Simulation summary

1. Ba₂BiO₆Sc (P4/mmm): LAK (remark: doubtful: it includes the strain energy of another functional's geometry) ΔE_f -2.65 eV per atom
2. Li4C2N3F3 (P-62m): r²SCAN+D4 (remark: doubtful: it includes the strain energy of another functional's geometry) ΔE_f -0.47 eV per atom
3. ordered In₀.₅Al₁.₅O₃ (R-3), R3 atomic arrangement with 12% mixed pairs: MACE-MPA-0 (machine-learned potential) ΔE_f -2.75 eV per atom
4. Li2H2SbCl (Pm): vdW-DF (remark: doubtful: it includes the strain energy of another functional's geometry) ΔE_f -0.65 eV per atom
5. Cu₂Ge₂Th (I4/mmm): DFT (r2SCAN) ΔE_f -0.52 eV per atom
6. CaIrO3-type Ga₂O₃: RPBE (remark: doubtful: it includes the strain energy of another functional's geometry) ΔE_f -1.35 eV per atom; vs expt.: Ga2O3 (β, C2/m): formation enthalpy = -260.3 kcal/mol (298 K)
7. MoSSe₃W (P3m1): DFT (LDA) (remark: doubtful: it includes the strain energy of another functional's geometry) ΔE_f -0.74 eV per atom
8. Ta6ZrC7 (Immm): DFT-PBEsol ΔE_f -0.73 eV per atom
9. HfNSiTi (R3m): optB88-vdW (remark: doubtful: it includes the strain energy of another functional's geometry) ΔE_f -1.12 eV per atom
10. ordered Sc₀.₈Ga₀.₂N (I4/mmm): DFT-PBE ΔE_f -1.48 eV per atom
11. CuFe₂Se₄ (Fd-3m): DFT-PBEsol (remark: doubtful: it includes the strain energy of another functional's geometry) ΔE_f -0.27 eV per atom
12. Br₂CuF₂Sb (P4mm): PBE+D3 (remark: doubtful: it includes the strain energy of another functional's geometry) ΔE_f -1.19 eV per atom
13. BaPb₃ (Pm-3m): SevenNet-0 (machine-learned potential) ΔE_f -0.39 eV per atom; vs expt.: BaPb3 (R-3m): formation enthalpy = -42 kcal/mol, or -0.455 eV/atom (298 K)
14. BiNb₂S₄Sb (P-3m1): PET-OMAD-S (machine-learned potential) ΔE_f -0.92 eV per atom
15. Pd₂Se₂Te₄V (P3m1): MACE-MPA-0 (machine-learned potential) (remark: doubtful: it includes the strain energy of another functional's geometry) ΔE_f -0.29 eV per atom
16. ordered Ta₀.₅Nb₀.₅P (Imm2): DFT-PBE ΔE_f -1.01 eV per atom
17. PtSe₄Sn (P2/m): PET-MAD-S 1.6 (machine-learned potential) (remark: doubtful: it includes the strain energy of another functional's geometry) ΔE_f -0.43 eV per atom
18. SrAuBi (P63/mmc): PET-OMAD-S (machine-learned potential) ΔE_f -0.73 eV per atom
19. HfMg₄Se₈Ti (P222₁): DFT (r2SCAN) ΔE_f -1.40 eV per atom
20. N₂NbRu (P-6): DFT-PBEsol ΔE_f -0.48 eV per atom
21. RuRh (Cmmm): PET-OMat-S (machine-learned potential) ΔE_f 0.39 eV per atom
22. SiZr₃ (P4₂/n): MACE-MPA-0 (machine-learned potential) ΔE_f -0.56 eV per atom; vs expt.: formation enthalpy = -52 kcal/mol (single crystal, 298.15 K)
23. WSeO6 (P4/mmm): DFT (r2SCAN) (remark: doubtful: it includes the strain energy of another functional's geometry) ΔE_f -1.07 eV per atom
24. Ti3ReS8 (P-6m2): DFT-PBE (remark: doubtful: it includes the strain energy of another functional's geometry) ΔE_f -0.92 eV per atom
25. LaTe2 (P4/nmm): r²SCAN+D3(BJ) ΔE_f -1.65 eV per atom
26. ordered Hf₀.₂₅Zr₀.₇₅N (R-3m): DFT-PBEsol ΔE_f -1.98 eV per atom
27. ordered Mg₀.₃₇₅Zn₀.₆₂₅O (C2): MACE-MPA-0 (machine-learned potential) ΔE_f -2.00 eV per atom
28. LaLi (Pm-3m): vdW-DF-C09 ΔE_f 0.19 eV per atom
29. ordered Ta₀.₁₂₅Nb₀.₈₇₅C (Fmm2): DFT-PBE (remark: doubtful: it includes the strain energy of another functional's geometry) ΔE_f -0.22 eV per atom
30. Sr4As2O (I4/mmm): r²SCAN+rVV10 (remark: doubtful: it includes the strain energy of another functional's geometry) ΔE_f -1.89 eV per atom
31. BCo₂Fe₄Mo₆ (Fd-3m): DFT-PBE ΔE_f -0.04 eV per atom
32. CrCuFeNi (P4mm): MACE-MPA-0 (machine-learned potential) ΔE_f 0.15 eV per atom